Simulation summary

silicon (100) surface in the 2×1 reconstruction with one hydrogen atom at each end of every dimer, etch step (*Si)2(*SiH)SiCl + H2O(g) → (*Si)2SiCl(OH) + *SiH2 (H2O breaking the Si-Si dimer bond), cell area 1.18 nm²
functional: r2SCAN+rVV10
remark: its k-points omit Γ, so the gap may be too wide
calculated electronic band gap of the thin slab prior to the step, with surface states included: 1.67 eV
calculated electronic band gap of the thin slab in the transition structure, with surface states included: 1.69 eV
calculated E$_{g}$ of the thin slab with adsorbed products, surface states included: 1.72 eV

C_Si in CoSi$_{2}$(110) (Co/Si-terminated, site depth 3.8 Å)
functional: rev-vdW-DF2
remark: this method missed its lab check on pure metals
ΔE$_{f}$(C_Si) vs. CH$_{4}$(g) − 2 H$_{2}$(g) and solid Si: 3.72 eV

InGaZnO$_{4}$ (R3m) containing 3.1×10²¹ cm⁻³ of Y_Ga defects (25% of Ga sites), non-SOC calculation, crystal with distinct Ga and Zn layers, ordered array of charge-neutral dopants, undoped lattice constants from r2SCAN
functional: HSE06 on r2SCAN geometries
remark: this method missed its lab check
calculated ΔE$_{g}$ on doping (host-like band edges): 0.165 eV

rutile (100) TiO$_{2}$/ZrO$_{2}$ SL, (m, n) = (3, 1) cation planes, stress σ = 0, SG P2, ideal rutile basis
functional: PBEsol on r2SCAN+rVV10 geometries
remark: this method missed its lab check
a-axis high-frequency permittivity ε$_{∞}$: 6.59
high-frequency dielectric constant along b: 6.65
ε$_{∞}$ (E ∥ c): 7.36

monoclinic P21/c HfO$_{2}$ doped with 6.25% Te on the cation sites, unstressed, disorder represented by a single Hf$_{30}$Te$_{2}$O$_{64}$ quasirandom cell
functional: HSE06 on r2SCAN+rVV10 geometries
remark: not checked against measurements
E − E_Pca2_1: -74.1 meV per formula unit

monoclinic HfO2 (space group P21/c), interstitial F next to interstitial H, charge +1, spin 1/2, about C1 symmetry, nucleus: F with 2 O at 2.12 to 2.29 Å and 3 Hf at 2.22 to 2.48 Å, part of the defect, 2.12 Å from the atom with the most spin
functional: DD-PBE0 on HSE06 geometries
isotropic ¹⁹F hyperfine coupling constant: 319 MHz
b(¹⁹F) in A∥ = a + 2b: 155 MHz
spin-up minus spin-down electron count in the atom's Voronoi cell: 0.079 electrons

amorphous In-Ga-Zn-O (In:Ga:Zn = 2:1:2), O atom (bonded to 2 Ga and 1 Zn; 3.78 Å from the defect) at interstitial H (charge -1; as H on metal; nearest metals Zn at 1.6 Å, In at 2.1 Å, Zn at 2.5 Å, Ga at 2.5 Å and Zn at 3.2 Å)
functional: LAK on r2SCAN geometries
remark: such values missed their lab check; a learned potential made the glass; usually not the lowest form at this charge; includes a lasting rearrangement of the glass
C_Q(¹⁷O): 4.37 MHz

PtAl$_{2}$ (space group #225), missing Al atom
functional: RPBE + dilute-defect thermodynamics
remark: not checked against measurements
effective defect formation energy in the stoichiometric compound at low temperature: 1.78 eV

N-terminated rock-salt TaN(111) / CsCl-type NiAl(110) junction, stack order bottom → top, 11:8 coincidence-lattice match, strained by at most 1.8%, twist angle 8° between consecutive crystals' close-packed rows
functional: r2SCAN + Landauer transport
remark: this method missed its lab check on sharp joins of pure metals; an idealized interface
RA: 4.03 fΩ m²
mean electron reflection coefficient for incidence from the bottom TaN layer: 87.6 %
mean interface reflection probability for electrons from the upper NiAl: 79.8 %
areal Landauer conductance: 0.2079 ×10¹⁵ S/m²

interstitial H atom in a symmetric Pt(111)/amorphous SiO$_{2}$/Pt(111) structure, 1.7 Å from the outermost atomic plane of the electrode at interface 1, 9.9×10¹³ cm⁻²
functional: LAK
remark: one site in one model; run without spin; not checked against measurements
E^f at E$_{F}$ of the metal electrode, vs. H$_{2}$ molecules: -0.60 eV

AlMe3 adsorbed on bare β-Si3N4(0001), intact molecule, surface coverage 0.67 nm^-2
functional: r2SCAN+rVV10
remark: the surface is metastable, as it has a lower form; at best metastable, as a reacted form is lower in r2SCAN+rVV10
adsorbate net charge from Bader analysis: 0.11 e
adsorption-induced change in vacuum level, ΔE$_{vac}$: -1.10 eV

Pca2_1 ZrO$_{2}$:V with 12.5% V and 3.12% charge-compensating vacancies, both on the cation sublattice, fully relaxed, one Zr$_{27}$V$_{4}$O$_{64}$ SQS, uniform shift-across (SA) switching path through Pbcm, O passing through the cation planes
functional: DFT (LDA)
remark: not checked against measurements
energy barrier for polarization reversal: 112.4 meV per formula unit
energy offset of the reversed-polarization state from the starting state, without dopant migration: 8.3 meV per formula unit
spontaneous polarization P$_{s}$ (half the switched charge along c): 77.5 μC/cm²

amorphous InGaZnO4 of low density (4.75 g/cm³), 9 O atoms (those within 4 Å of the defect) at an O vacancy holding one H (charge -1; as H on metal; the missing O was bonded to 2 In and 1 Ga; nearest metals Ga at 1.7 Å, In at 1.9 Å, Ga at 3.3 Å, Zn at 3.6 Å and In at 3.7 Å)
functional: DFT (r2SCAN)
remark: not checked against measurements; a learned potential made the glass; it may ionize in a larger cell; metals trap two of the electrons, and in HSE06 such forms are almost never as stable as charge +1; without the cell's charged background, about 0.2 eV higher per unit of positive charge
initial-state contribution to the mean oxygen 1s binding-energy shift from the same atoms in the absence of the defect: -0.26 eV

the gas-phase ion-pair formation e⁻ + PtOF → PtF⁺ + O⁻ + e⁻
functional: PBE0-D3(BJ)//ωB97X-D3(BJ)
remark: not checked against measurements; a ground state's spin is unsure
thermodynamic threshold (T = 0 K): 12.87 eV

amorphous ternary oxide containing indium and gallium in a mole ratio of 3 to 1, Ga atom (bonded to 5 O; to 4 O without the defect; 1.94 Å from the defect) at an O vacancy (charge +2; the missing O was bonded to 3 In and 1 Ga; nearest metals Ga at 1.9 Å, In at 2.3 Å, In at 2.5 Å, In at 2.5 Å and In at 3.4 Å)
functional: HSE06 on r2SCAN geometries
remark: such values missed their lab check; a learned potential made the glass; includes a lasting rearrangement of the glass
⁷¹Ga quadrupole coupling C_Q (eQV_zz/h): 22.6 MHz

clean NiSi(010) (Pnma setting, b the shortest axis), surface Ni atom (bonded to 6 Si, and to Si of the adsorbate; 1.3 Å below the adsorbate-free surface's top heavy atom) beside reacted SiH2 (split into SiH (on Ni and Si) and H (on Ni)), θ = 0.89 nm⁻²
functional: r2SCAN ΔSCF on r2SCAN+rVV10 geometries
remark: its lab check passed, but had no case like this; the thin slab distorts; the surface is metastable, as it has a lower form; other products may be lower
binding energy offset of the nickel 2p3/2 photoemission peak from the substrate's own peak: -0.33 eV
initial-state component of the Ni 2p3/2 binding energy shift with respect to the substrate line: -0.24 eV
core-hole screening contribution to the Ni 2p3/2 BE shift relative to the substrate signal: -0.09 eV